DFT results

compound, space group, theory, width of hyperbolic range [eV], mean interband ε2 from 800 to 2500 nm
CaMgAg4In2 intermetallic, #166, r2SCAN, 0.00, 28
Mg2AuIn8 intermetallic, #123, r2SCAN, 0.00, 77
Mg6In5Ga intermetallic, #12, r2SCAN, 0.00, 39
Ca4Mg2Zn3, C2/m, r2SCAN, 0.00, 36
BaAu4Bi4 intermetallic, #137, r2SCAN+rVV10, 0.00, 37
SrPd3AgIn intermetallic, #187, r2SCAN, 0.00, 22
bismuth selenide (Bi3Se4), #65, r2SCAN+rVV10, 0.17, 5.2
Mg3Rh3Ga2, Immm, r2SCAN, 0.00, 36
nickel rhodium oxide (NiRhO2), #166, r2SCAN+U, 0.09, 22
yttrium cobalt zinc boride (YCo3ZnB), #191, r2SCAN, 0.00, 39
yttrium scandium sulfide (YSc2S2), #166, r2SCAN, 0.00, 32
Sc5Rh4Ir intermetallic, #123, r2SCAN, 0.00, 47
Mn2Ni2IrPtAl2, #115, r2SCAN, 0.00, 17
SrIrInGa intermetallic, #160, r2SCAN, 0.00, 35
CaNi3AgB, P6/mmm, r2SCAN, 0.00, 35
hafnium aluminum silicide (HfAl2Si), #63, r2SCAN, 0.00, 34